{"compound": "tetragonal CuPt12Pd3", "space_group": "P4/mmm, No. 123", "method": "DFT (r2SCAN)", "DOS at the Fermi level [per eV per atom]": 1.42}
{"compound": "orthorhombic ZnPd2Mg2Sc", "space_group": "Pmc21, No. 26", "method": "DFT (r2SCAN)", "DOS at the Fermi level [per eV per atom]": 0.51}